Simulation summary

Fe3Sn, (0001) film, film thickness ~8 Å; DFT-r2SCAN; net spin moment 2.0 Bohr magnetons per atom
ZrSSe (P3m1), sheet, 5 layers; r²SCAN+D3(BJ); cleavage energy 0.4 J/m^2
(100) ordered Pt2Ge0.5Si0.5 surface (C2/m), slab thickness = 6.6 Å; r²SCAN+SOC; work function Φ 5.0 eV
(110) TiPdSi surface (F-43m), slab thickness = 10.3 Å; WC; E_vac − E_CBM 3.7 eV
Mn2CoIrSi2 (Pmc21); DFT (LDA); net spin moment 0.8 Bohr magnetons per atom
HfTiGe2Si2 (F222); DFT-PBE; average volume per atom 16 Å³/atom
spinel CdCr2S4 (Fd-3m), neutral Cr-on-Cd antisite, 28-atom cell, from the pure elements; DFT (LDA) (remark: doubtful: it includes the strain energy of another functional's geometry); formation enthalpy 1.6 eV
(11-20) Mg3STe2 surface (P-3m1), slab thickness = 6.0 Å; DFT-PBEsol; IP 4.5 eV
MgSn5O6 (Cm), sheet, 1 layer; PBE+D3(BJ); avg. NN distance r_NN 2.135 Å; separation of the outermost nuclei along the surface normal 2.398 Å; lattice parameter along the a axis 5.446 Å; lattice constant b 16.30 Å
FeNbSe4 (Cm), sheet, layer count 1; DFT (LDA); work function Φ 5.0 eV
galena (lead monosulfide), As_S, site fraction 1/16; DFT-PBEsol; energy of substitution 1.7 eV
(11-20) InGaPSb surface (R3m), slab thickness = 8.5 Å; HSE06+D3(BJ); theoretical direct band gap 1.774 eV